Computed values

## Cd2K3Cl7 (space group #139)
r²SCAN+D3(BJ) results
E_form: -1.9 eV/atom